First-principles data

Calculations on ordered Mg$_{0.8}$Zn$_{0.2}$S [R3m] (uniaxial strain ε = +0.75% along [11$\bar{2}$0]) with GGA-PBEsol yield an electron effective mass of 0.23 m₀.

With SCAN, we obtain for Ba$_2$Bi$_2$O$_5$ [Ima2] an electron effective mass of 0.75 m₀.

Calculations on ZrSnS$_2$Se$_2$ [P$\bar{3}$m1] with r2SCAN+D3(BJ) yield an electron effective mass of 0.55 m₀.

With HSE, we obtain for Cd2Hg2STe3 [P3m1] (remark: doubtful: the gap is so narrow that the bands may be inverted) an electron effective mass of 0.04 m₀.